Calculated properties

* gallium zinc oxide (amorphous, 1 Ga per 1 Zn), Ga atom (bonded to 4 O; 3.04 Å from the defect) at interstitial H (charge +1; as a hydroxyl; nearest metals Ga at 2.4 Å, Ga at 2.5 Å, Zn at 2.8 Å, Zn at 2.8 Å and Ga at 3.0 Å): LAK on r2SCAN geometries (remark: such values missed their lab check; a learned potential made the glass) nuclear quadrupole coupling constant C_Q of ⁷¹Ga 12.3 MHz
* the reaction CHCCHCHCHCCH* + O* → CHCCHCHCHCC* + OH* on Rh(100): harmonic transition-state theory on rev-vdW-DF2 (remark: this method missed its lab check on barriers) log10 of the forward rate constant in site⁻¹ s⁻¹ at 200 °C and unit coverages -0.2, log10 of the forward rate constant in site⁻¹ s⁻¹ at 300 °C and unit coverages 2.1, log10 of the forward rate constant in site⁻¹ s⁻¹ at 400 °C and unit coverages 3.7, lg(k$_{rev}$/s⁻¹) at 300 °C, site-normalised, unit coverages 4.0
* clean (110) surface of tungsten, surface W atom (bonded to H and 10 W, and to Si of the adsorbate; 0.1 Å above the adsorbate-free surface's top heavy atom; one of 2 alike) beside the adsorbed product of the step SiH3(NiPr2) → SiH3* + NiPr2*, adsorbate coverage of 0.88 per nm²: r2SCAN+rVV10 (remark: the product may have lower forms) tungsten–hydrogen bond length 1.81 Å, lower end of the W–W bond-length range 2.72 Å, longest W-W bond distance 3.24 Å, W–Si(ads) bond length 2.49 Å
* (0001)-oriented wurtzite Al$_{0.67}$Sc$_{0.33}$N between shorted (111)-oriented platinum electrodes, 8 cation planes thick, ordered alloy with zigzag chains of the rarer cation, fcc Pt strained to fit the film, abrupt single-domain model, with Mo in place of the metal of the electrode's first plane at its top interface, polarized away from the top interface, planes counted from the interface that the polarization points away from: r2SCAN+rVV10 (remark: not checked against measurements; an electrode reconstructed) Fermi-level density of states of cation layer 7 0.0087 per eV per cation, Fermi-level density of states of cation layer 8 0.019 per eV per cation
* polar orthorhombic (Pca21) ZrO2 with Mg on 6.25% of the cation sites and Ta on 12.5% of the cation sites, stress-free, one quasi-random Zr26Ta4Mg2O64 cell, lowest unconstrained path found for polarization reversal in 32 formula units: r2SCAN+rVV10 (remark: not checked against measurements) polarization reversal barrier 32.8 meV per formula unit
* GaP, pair made of O incorporated on the P sublattice and S incorporated on the P sublattice, charge +1, spin 1/2, about Cs symmetry, nucleus: P with 4 Ga at 2.36 Å, 5.98 Å from the atom with the most spin, mean of 2 alike: DD-PBE0 on HSE06 geometries (remark: this charge is never the stable one) atomic spin population (Voronoi partitioning) 0.018 electrons
* NiAl (No. 221), freestanding [111]-oriented nanowire, 1.92 nm in diameter,, 122-atom Al$_{61}$Ni$_{61}$ repeat unit: PBEsol on rescaled r2SCAN geometries (remark: not checked against measurements) excess energy with respect to bulk at 0 K 0.306 eV atom⁻¹, (E − E$_{bulk}$)/A at 0 K (A the nominal surface area) 2.00 J/m2
* gaseous RhCp(thf), name: (cyclopentadienyl)(tetrahydrofuran)rhodium: G0W0@ωB97X-D3(BJ)//ωB97X-D3(BJ) (remark: not checked against measurements) binding energy of the occupied level numbered 19 from the HOMO, degenerate sets counted once 16.9 eV, binding energy of the occupied level numbered 20 from the HOMO, degenerate sets counted once 17.2 eV, binding energy of the occupied level numbered 21 from the HOMO, degenerate sets counted once 17.7 eV, binding energy of the occupied level numbered 22 from the HOMO, degenerate sets counted once 20.1 eV, binding energy of the occupied level numbered 23 from the HOMO, degenerate sets counted once 20.6 eV, binding energy of the occupied level numbered 24 from the HOMO, degenerate sets counted once 21.8 eV
* Pca2_1 Hf$_{0.5}$Zr$_{0.5}$O$_2$ (001) slab in vacuum (7 cation layers), bulk P$_s$ along c, interleaved Hf and Zr atomic layers, nothing adsorbed, faces named from the direction of P$_s$ as cut: r2SCAN on r2SCAN+rVV10 geometries (remark: not checked against measurements; the film left that phase as it relaxed, and what it became depends on the search) surface excess energy per unit area relative to the parent crystal, averaged over both sides 1.469 J/m2, vacuum-level shift on going from the negatively to the positively polarised face 0.07 eV
* (0001) face of hexagonal La$_2$O$_3$, initially bare, after each of 7.5 O per nm² is replaced by 2 Cl, A = 1.20 nm² per surface cell: r2SCAN+rVV10 (remark: a rebuilt layer, which a real surface needn't reach) mean net Bader charge before modification, lifted surface La atoms bonded to 4 added Cl atoms 2.09 e, mean Bader charge of lifted surface La bonded to 4 Cl from the added atoms, after modification 2.11 e, mean intact La–O back-bond length prior to modification for a raised surface La atom that binds 4 added Cl 2.348 Å, mean intact La–O back-bond length after modification for a raised surface La atom bound to 4 added Cl 2.438 Å
* amorphous SiO2 with 4.1 OH per nm², band of the Si-O stretch of OH bonded to Si (the higher in wavenumber of 2 such; 2 modes per cell) at the reacting site after the step O-H* + SiMe3(NMe2) → O-SiMe2(NMe2)* + CH4, 1.5 nm² cell: PBEsol (remark: such values missed their lab check in r2SCAN+rVV10; one small patch, and a learned potential made the glass; the product may have lower forms) intensity-weighted mean harmonic frequency 979 cm^-1
* grain boundary diffusion of Mg in bcc Mo along the Σ5(210)[001] symmetric tilt boundary: RPBE (remark: the same calculation in r2SCAN missed its lab check) segregation energy from the energetically most favorable site in bulk molybdenum (negative if exothermic) -0.59 eV
* P21/c monoclinic phase of HfO$_2$ with Ca dopants on 6.25% of cation sites and W co-dopants on 6.25%, zero pressure, one Hf$_{28}$Ca$_2$W$_2$O$_{64}$ SQS: PBEsol (remark: not checked against measurements) calculated E$_g$ (counting any defect levels) 2.44 eV
* gaseous ethylamine (EtNH2), N atom (bonded to 2 H and C), molecule in isolation: all-electron r2SCAN ΔSCF on r2SCAN+rVV10 geometries ΔBE(N 1s) vs. gas-phase NH$_3$ (reference N bonded to 3 H) -0.65 eV
* amorphous In-Ga-Zn oxide (In:Ga:Zn = 3:1:1), O atom (bonded to 3 In and 1 Zn; 3.51 Å from the defect) at interstitial H (charge -1; as a hydroxyl; nearest metals Ga at 2.4 Å, In at 2.5 Å, In at 2.6 Å, Ga at 2.9 Å and In at 3.1 Å): HSE06 on r2SCAN geometries (remark: such values missed their lab check; a learned potential made the glass; it may ionize in a larger cell; metals trap two of the electrons, and in HSE06 such forms are almost never as stable as charge +1; includes a lasting rearrangement of the glass) nuclear quadrupole coupling constant C_Q of ¹⁷O 3.05 MHz
* the reaction Ru(chd)(CO)3* → Ru(cyclo[CH2CHCHCHCHCH])(CO)3* + H* on Al-terminated RuAl(100) precovered with 1.9 CH3CH(CH2)CH3 per nm², 1.61 nm² cell, chd: 1,3-cyclohexadiene: r2SCAN+rVV10//rev-vdW-DF2 (remark: the same calculation in rev-vdW-DF2 missed its lab check on clean surfaces' barriers; it binds differently on the clean surface) ΔE$_{TS}$ relative to the clean surface (gas-phase reference for both) 0.18 eV
* alpha-Al$_2$O$_3$ (No. 167), pair made of Cl incorporated on the O sublattice and Y incorporated on the Al sublattice, charge +2, spin 1/2, about C1 symmetry, nucleus: Al with 5 O at 1.78 to 2.02 Å, 2.37 Å from the atom with the most spin: HSE06 ²⁷Al quadrupolar coupling constant -8.16 MHz, η$_Q$ 0.89, atomic spin population (Voronoi partitioning) -0.004 electrons, local s-channel spin population (PAW-sphere projection) -0.002 electrons, atomic p spin population ρ$_p$ (PAW sphere) -0.003 electrons
* titanium silicate model compound Si(OH)$_3$-OTi(OH)$_3$ undergoing Si–O cleavage by H$_3$PO$_4$ in aqueous medium, 3 extra explicit H2O, [etchant] = 1 M, associative pathway: ωB97M-V/SMD//B3LYP-D4 (remark: this method missed its lab check; includes the metal's uptake of water; the metal may hold too few waters; forms with a further bridge, which can be much lower, were left out) electronic energy change on forming the reactant complex from the isolated reactants -110.8 kJ mol⁻¹, electronic energy of the first transition state (Si-O bond formation) relative to the separated reactants -71.7 kJ mol⁻¹, adduct-intermediate electronic energy measured from the reactants at infinite separation -77.7 kJ mol⁻¹, second-step (Si–O bond scission) transition-state electronic energy relative to the reactants at infinite separation -46.9 kJ mol⁻¹, electronic energy of the product complex relative to the isolated reactants -83.5 kJ mol⁻¹
* amorphous 2:1:3 indium-gallium-zinc oxide, O atom (bonded to 1 In and 2 Ga; 1.88 Å from the defect) at interstitial H (charge +1; as a hydroxyl; nearest metals Zn at 2.6 Å, Ga at 2.8 Å, In at 2.8 Å, In at 2.8 Å and Ga at 2.9 Å): r²SCAN (remark: such values missed their lab check; a learned potential made the glass; includes a lasting rearrangement of the glass) nuclear quadrupole coupling constant C_Q of ¹⁷O 4.27 MHz, asymmetry parameter η of the electric field gradient tensor 0.10
* monoclinic HfO2 (P21/c), Nb on Hf's site next to Sn on Hf's site, in its lowest form at each charge: HSE06 (remark: the supercell may bias an open shell's anisotropy; not checked against measurements) lowest diagonal component of the elastic dipole tensor in its principal axes, for charge state -2 and a Fermi level at the valence band edge (positive if it swells the crystal) 10.9 eV, middle of the three eigenvalues of the elastic dipole P, charge state q = -2, Fermi level pinned at the VBM, P > 0 for expansion 14.4 eV, highest principal component of the elastic dipole tensor, P$_{max}$ (charge state -2, Fermi level at the valence band maximum, positive for expansion of the host) 23.6 eV
* amorphous 1:3:6 indium-gallium-zinc oxide, O atom (neighbours Zn at 1.97 Å (which has 4 O), Zn at 1.97 Å (4 O), In at 2.20 Å (6 O), In at 2.37 Å (6 O)), sample 6, generated by quenching, no defect introduced, smeared by 1 eV, energy axis anchored to the peak position measured for ZnO: r2SCAN with half a core hole (remark: such values missed their lab check; a learned potential made the glass) leading-edge position of the O K-edge XAS at σ$_{abs}$ = 0.25 Mb 531.79 eV, center of gravity of the O K-edge absorption from 528 to 548 eV 538.25 eV, energy of the 1st of 2 peaks in the oxygen K-edge X-ray absorption spectrum 533.6 eV, E$_{peak}$ (O K-edge XAS, 2nd of 2 peaks) 537.4 eV
* monoclinic (P21/c) Hf0.5Zr0.5O2 with Sc on 9.38% of the cation sites and P on 9.38% of the cation sites, stress-free, one quasi-random Hf13Zr13Sc3P3O64 cell: PBEsol (remark: not checked against measurements) calculated E$_g$ (counting any defect levels) 3.49 eV
* Sb-substituted 2H-WSe$_2$ (P63/mmc, 6.25% of the Se sublattice, 2.0×10²¹ dopants/cm³), bulk layered structure, periodically repeated neutral impurities, r2SCAN+rVV10 lattice of the pure host, spin-orbit coupling not included: LAK on r2SCAN+rVV10 geometries (remark: the same calculation in HSE06 missed its lab check) m*$_{opt}$ along c (rigid-band model of the undoped host at the same hole density) 1.44 mₑ, optical effective mass perpendicular to the c axis of the undoped host in the rigid-band approximation at the same hole concentration 0.738 mₑ
* amorphous Ga-Zn oxide (Ga:Zn = 2:1), H atom (of a hydroxyl; nearest O at 0.966 and 2.10 Å; its O has Ga at 1.91 Å (which has 3 O), Zn at 1.98 Å (4 O)) at interstitial H (charge -1; as a hydroxyl; nearest metals Zn at 2.3 Å, Ga at 2.5 Å, Ga at 3.1 Å, Zn at 3.4 Å and Ga at 3.4 Å): HSE06 on r2SCAN geometries (remark: such values missed their lab check, which had only other elements; a learned potential made the glass; metals trap two of the electrons) ²H quadrupole coupling constant C_Q 0.301 MHz, asymmetry parameter η of the electric field gradient tensor 0.06